{"formula": "K3AuO (potassium auride oxide)", "sg": "Pm-3m", "case": "electrons in the conduction band", "xc": "HSE06 with spin–orbit coupling", "thermopower S with 1e+18 carriers/cm³ at 300 K [μV K⁻¹]": -481, "thermopower S with 1e+19 carriers/cm³ at 300 K [μV K⁻¹]": -286, "thermopower S with 1e+20 carriers/cm³ at 300 K [μV K⁻¹]": -116, "thermopower S with 1e+21 carriers/cm³ at 300 K [μV K⁻¹]": -31}